When aluminum diffusion via vacancies in NbN [#187] (occupying the N lattice site, associated with a missing N atom) is calculated with PBEsol on r2SCAN geometries (remark: the same calculation in r2SCAN missed its lab check; an upper bound), the activation energy of diffusion at a fixed vacancy concentration is 2.62 eV.
We ran RPBE ΔSCF on r2SCAN+rVV10 geometries on an N atom (bonded to N) of intact adsorbed N2 on clean (110) surface of RuAl (surface coverage 1.00 nm⁻²) (remark: not checked against measurements) and found that its ΔEB(N 1s) vs. N bonded to N in N2(g), Φ of the adsorbate-free surface added is -6.59 eV.
We ran BEEF-vdW on rescaled rev-vdW-DF2 geometries on Ta in place of one Al atom in the top plane of the Al/Ni-terminated NiAl(110) surface (remark: the same calculation in rev-vdW-DF2 missed its lab check on pure metals) and found that its substitution energy E_sub (Ta on the Al site, elemental solid reference states) is 1.52 eV and its ΔE_seg (this site minus the equivalent site at 4.2 Å depth) is 0.12 eV.
We ran transition-state theory on r2SCAN+rVV10 on the reaction C5H9O2* + H2 → tBuCOOH + H* at a full inhibitor layer of pivalic acid (bound by tBuCOOH + OH* → C5H9O2* + H2O; 3.6 per nm²) on amorphous Al2O3 with 7.2 OH per nm² (1.11 nm² cell, gas at 10 Pa) (remark: this method missed its lab check on layers' densities and losses; a higher saddle may lie on the way; one patch of a glass that a learned potential made; the slab has a lower form) and found that its Arrhenius activation energy referenced to the adsorbed state at 250 °C is 1.19 eV, its log10 A (s⁻¹), reaction from the adsorbed state, 250 °C is 9.0, its base-10 logarithm of the unimolecular rate constant from the adsorbed state in s⁻¹ at 250 °C is -2.5, its common logarithm of the rate coefficient for the reverse process (per second) at 250 °C is 10.8 and its log10 of the reaction probability per surface collision at 250 °C is -18.4.
We ran HSE06-D3(BJ)//r2SCAN+rVV10 on the etch step (*O)2Si(OH)2 + HF(g) + HF(g) → (*O)SiF(OH)2 + *OH + HF(g) (HF breaking the Si-O back bond, with a second HF as the proton's relay) on OH-covered SiO2 (0001) surface (α-quartz model) with 9.7 silanediol-type hydroxyls per nm², counted as OH (simulation cell with a 1.44 nm² cross-section parallel to the surface) (remark: r2SCAN+rVV10 missed its lab check on barriers; a higher saddle may lie on the way; a lower path may exist; the saddle covers only a later part of the step; the saddle covers only part of the step) and found that its ETS − E_products(ads) is 0.59 eV.
When a Ga atom (in C4H10Ga; bonded to 2 C, and to 3 Ru of the surface) of reacted GaEt3 (split into C4H10Ga (on Ru) and C2H5 (on Ru)) on Ru(0001), with a quarter layer of O in hcp hollows (2×2) (coverage 0.99 per nm²) is calculated with r2SCAN+rVV10 (remark: other products may be lower), the length of the shortest gallium–carbon bond is 2.00 angstrom, the distance from Ga to its farthest bonded C neighbor is 2.01 angstrom, the shortest Ga–Ru bond length to the surface is 2.62 angstrom, the length of the longest bond from gallium to surface ruthenium is 2.74 angstrom and the height above the topmost non-hydrogen atom of the adsorbate-free surface is 1.1 angstrom.
When the nearest metal to an H on metal at an O vacancy holding one H (charge -1; with two electrons trapped on metals) in InGaZnO4 (amorphous, quench rate = 3 K/ps) is calculated with LAK on r2SCAN geometries (remark: such values missed their lab check, which had only other elements; a learned potential made the glass; most sites may ionize in a larger cell; most sites are probably less stable than at charge +1), the average absolute ¹¹⁵In quadrupole coupling constant C_Q over 5 sites occupied by In is 265 MHz, the ¹¹⁵In C_Q magnitude (min. of 5 In sites) is 169 MHz, the upper end of the range of ¹¹⁵In C_Q magnitudes at 5 indium sites is 325 MHz and the 1σ width of the distribution of indium-115 quadrupolar coupling (C_Q) magnitudes over 5 In sites is 63 MHz.
When Si(111), with one Cl on each top Si atom, after replacing 2.6 Cl per nm² by F (1.15 nm² cell) is calculated with r2SCAN+rVV10 (remark: this method missed its lab check on level shifts), the vacuum-referenced VBM of the slab's upper half is -6.13 eV and the lowest unoccupied state in the upper half of the slab, referenced to the vacuum level is -4.94 eV.
When a Ga atom (bonded to 5 O; 3.05 Å from the defect) at interstitial H (charge -1; as a hydroxyl; nearest metals In at 2.4 Å, In at 2.6 Å, In at 2.7 Å, In at 2.8 Å and Ga at 3.1 Å) in amorphous In-Ga oxide (In:Ga = 2:1) is calculated with r²SCAN (remark: not checked against measurements; a learned potential made the glass; metals trap two of the electrons, and in HSE06 such forms are almost never as stable as charge +1; without the cell's charged background, about 0.2 eV higher per unit of positive charge; with the core hole its sign may differ), the initial-state Ga 1s core-level shift (CLS) from the mean Ga binding energy in the defect-free film is -0.10 eV and the initial-state contribution to the Ga 1s binding energy shift, referenced to the same atom with no defect present is 0.24 eV.
When the gas-phase dissociation RuCp(CO)⁺ → Ru(CO) + Cp⁺ is calculated with ωB97M-V//ωB97X-D3(BJ) (remark: not checked against measurements), the dissociation energy at 0 K is 5.49 eV.
When the La + Au system (two neutral atoms in free space) (lowest-energy electronic solution found, head-on encounter, energy as ECM) is calculated with scalar-relativistic r2SCAN (remark: not checked against measurements), the turning-point distance for a collision energy of 300 eV is 1.028 angstrom, the turning-point distance for a collision energy of 1000 eV is 0.778 angstrom and the turning-point distance for a collision energy of 3000 eV is 0.575 angstrom.
We ran rev-vdW-DF2 on the decomposition of surface-bound MoHO2Cl to surface-bound MoO2Cl and hydrogen adatom on Mo(110) (remark: this method missed its lab check; the barrier may be too low, as DFT didn't follow the whole path) and found that its Ea from the adsorbed reactant is 0.44 eV.
When an O atom (neighbours Zn at 1.86 Å (which has 4 O), In at 2.04 Å (5 O), In at 2.13 Å (6 O); 2.33 Å from the defect) at an O vacancy holding two H (charge +1; as two H on metals; the missing O was bonded to 3 In and 1 Zn; nearest metals In at 2.2 Å, In at 2.2 Å, In at 2.5 Å, Zn at 2.6 Å and In at 3.3 Å) in amorphous indium-zinc oxide (2:1 In:Zn) is calculated with LAK on r2SCAN geometries (remark: a learned potential made the glass; the structure isn't a minimum in HSE06; this form is never the stable one in HSE06), the contact hyperfine parameter for O-17 is -40.5 MHz, the ¹⁷O hyperfine coupling Axx (smallest-magnitude principal value) is -18.2 MHz, the intermediate-magnitude principal value of the ¹⁷O hyperfine tensor is -19.1 MHz and the largest-magnitude ¹⁷O A-tensor principal component is -84.3 MHz.
When one NH3 molecule in organosilica glass (SiCOH) with Si:CH3 = 3:2 (model composition Si27C18O45H54) (lowest-energy interstitial site of one cell, centre 3.16 Å from the nearest pristine host atom, shortest contact with the host H···O 2.34 Å) is calculated with r2SCAN on r2SCAN+rVV10 geometries (remark: not checked against measurements; the glass is a bond-switching model), the incorporation energy E_inc (free-gas reference, negative means bound) is -0.25 eV.
We ran r2SCAN+rVV10 on a rutile TiO2 supercell (8 formula units) with 1 Ge substituting for Ti ((001) epilayer with -2% strain along both in-plane directions, space group C2/m, axes as in undistorted rutile, ordered a ≤ b) (remark: not checked against measurements) and found that its lattice parameter along the a axis is 4.473 angstrom, its lattice parameter b is 4.473 angstrom, its unit cell parameter c is 2.986 angstrom, its volume per f.u. is 29.87 Å3 and its greatest deviation of any interaxial angle from 90° is 0.2 °.
We ran DD-RSH-CAM on barium-site strontium in rhombohedral TiBaO3 (remark: this charge state isn't settled) and found that its shortest Sr–O separation, defect charge +2 is 2.52 angstrom, its displacement of Sr from the lattice site in charge state +2 is 0.15 angstrom, its shortest Sr–O separation, defect charge 0 is 2.66 angstrom and its displacement of Sr from the lattice site in charge state 0 is 0.07 angstrom.
When the gas-phase dissociation AlHEt2 → AlHEt + C2H5 is calculated with B2GP-PLYP-D3(BJ)//ωB97X-D3(BJ) (remark: not checked against measurements), the bond cleavage energy at 0 K is 3.17 eV.
When a free-standing (001) slab of polar orthorhombic (Pca21) ZrO2 with 8 cation layers (polar axis ∥ c, H2O adsorbed on both sides (2 per side per 27 Å² cell), the positive side losing 1 H⁺ per cell to the negative side) is calculated with r2SCAN+rVV10 (remark: not checked against measurements), the average bond length in cation layer 7 from the positive polar surface is 2.148 angstrom and the average bond length in cation layer 8 from the positive polar surface is 2.146 angstrom.
When InP:Te (F-43m, N_Te = 7.3×10²⁰ cm⁻³, 3.7% of P sites) (host at its undoped r2SCAN+rVV10 lattice constants, with regularly spaced neutral dopants) is calculated with r²SCAN (remark: the same calculation in HSE06 missed its lab check), the relative SOC correction to m_opt for the undoped host with rigid bands at the same electron concentration n is 1 %.
When the conversion of hexafluoroacetylacetonate and HCOOH to hexafluoroacetylacetone (enol) and HCOO on copper (111) (all species adsorbed) (Hhfac: hexafluoroacetylacetone (enol), hfac: hexafluoroacetylacetonate) is calculated with RPBE//rev-vdW-DF2 (remark: not checked against measurements), the reaction energy with each species adsorbed separately is -0.54 eV.
We ran HISS on an aluminum vacancy in AlN (net magnetization 2 μB (q = -1), 1 μB (q = -2)) and found that its generalised configuration coordinate offset ΔQ between the -1 and -2 charge states is 1.25 amu^½ Å and its maximum atomic displacement between charge states -1 and -2 is 0.12 angstrom.
When gaseous CrBr2⁺ (quartet, cation of: chromium dibromide) is calculated with r2SCAN-D4//ωB97X-D3(BJ), the relative electronic energy of the sextet (quartet = 0) is 0.70 eV.
We ran PBE0-D3(BJ)//ωB97X-D3(BJ) on the gas-phase ion-pair formation e⁻ + Mo(NtBu)F → MoF⁻ + NtBu⁺ (rearranged) + e⁻ (remark: not checked against measurements; a ground state's spin is unsure) and found that its thermodynamic threshold energy at 0 K is 9.95 eV.
We ran r2SCAN ΔSCF on r2SCAN+rVV10 geometries on an O atom (in CH3O3S; bonded to S, and to 2 La of the surface; accepting an H bond from O) of the adsorbed product of the step OH* + MeSO3H → O3SMe* + H2O on (0001) face of hexagonal-phase La2O3 after hydroxylation, with OH at an areal density of 10.0 nm⁻² (surface coverage 0.83 nm⁻²) (remark: its lab check passed, but had no case like this; one of several forms of this termination; the surface is metastable, as it has a lower form; the substrate's O line converged slowly; the product may have lower forms; a little less sure, as it converged slowly) and found that its O 1s chemical shift referenced to the substrate's own O 1s line is 4.05 eV and its final-state relaxation term in BE(O 1s) − BE(substrate O 1s) is 1.45 eV.
When MoF3* on the Si-terminated hexagonal MoSi2(10-11) surface is calculated with rev-vdW-DF2 (remark: this method missed its lab check; the surface itself rearranges; a bond is so stretched that an adsorbate may be little more than its pieces; some starts fell apart, so it may be short-lived), the surface binding energy of the adsorbate, Eb (negative if bound) is -3.85 eV and the formation energy relative to Mo(s), HF(g) and H2(g) is -2.34 eV.
We ran r²SCAN on diffusion of the Si_{Sn}-V_{Sn} complex in rutile SnO2 [#136] (path: the lowest for long-range travel along one line, charge -4) (remark: a rival form or path lies close; not checked against measurements) and found that its ΔP_min, lowest principal value of the transition-state elastic dipole tensor less the orientational average of the ground-state one (P > 0 for expansion) is -10.4 eV, its ΔP2 (ΔP1 ≤ ΔP2 ≤ ΔP3), principal values of the saddle-point elastic dipole minus the orientation-averaged ground-state dipole, positive = expansive is 4.1 eV and its maximum eigenvalue of the elastic dipole difference P_saddle − ⟨Pgs⟩, with ⟨ ⟩ the average over orientations (positive = expansive) is 12.3 eV.
We ran r2SCAN+SOC on LaOs4Sb12 [Im-3] (r2SCAN structure) and found that its resistivity–mean free path product, constant-λ approximation is 44.2 ×10⁻¹⁶ Ω m².
We ran ωB97X-D3(BJ) on gaseous In(allyl)⁻ (doublet, anion of: (allyl)indium) and found that its q_Hirshfeld(In) is -0.39 e, its Hirshfeld charge on the C3H5 (allyl) ligand is -0.61 e, its unpaired spin population on indium from Hirshfeld analysis is 0.88 and its Hirshfeld spin population on the allyl ligand is 0.12.
When fcc Rh(111) / ≈10 Å melt-quenched a-Ti3SiN4 / fcc Rh(111) (E_min of 3 small samples, layers bottom to top, close-packed rows parallel, leads mutually aligned) is calculated with RPBE (remark: the same calculation in r2SCAN missed its lab check; a learned potential made the glass), the rigid W_sep at the weakest rigid cut is 2.97 J/m2, the relaxed W_sep, weakest rigid-cut plane is 2.75 J/m2, the unrelaxed work of separation of the lower Rh/Ti3SiN4 interface is 3.62 J/m2 and the rigid work of separation between the Ti3SiN4 and the upper Rh is 4.16 J/m2.
When gallium and tantalum co-doped tetragonal-phase ZrO2 (P42/nmc), at 6.25% and 6.25% of cation sites, respectively (fully relaxed, single Zr28Ga2Ta2O64 SQS) is calculated with r2SCAN+rVV10, the calculated density is 6.317 g/cm^3.
We ran HSE06 on a tantalum interstitial in AlIn3As4 [#215] (chemically ordered alloy) (remark: a lower state may be missing; spin-orbit coupling matters here, and is left out; less sure for a partly filled d or f shell; a charge may not be stable; this method missed its lab check) and found that its (3+/2+) triple donor level above the valence band is 0.66 eV, its (3+/2+) triple donor level below the conduction band is 0.38 eV, its (2+/+) double donor level above the valence band is 0.72 eV and its (2+/+) double donor level below the conduction band is 0.32 eV.
We ran RPBE-D3(0) on r2SCAN+rVV10 geometries on a single Ne atom on freestanding graphene with one N-substituted nanopore (six-carbon ring removed, all 6 rim C atoms replaced) (remark: r2SCAN+rVV10 missed its lab check on the few such cases measured) and found that its physisorption energy (negative if bound) is -0.044 eV.